Computed values

We ran HSE06 on ClIO4PbSb2Sn in Cm, #8 (superlattice with a 2 + 2 repeat) and found that its mean distance from Pb to its 4 nearest neighbours is 2.578 Å and its mean distance from Sn to its 4 nearest neighbours is 2.392 Å.
When Zn2SnPbPBi2Sb in P1 (1 + 1 superlattice) is calculated with PBEsol, the mean distance from Pb to its 4 nearest neighbours is 2.889 Å.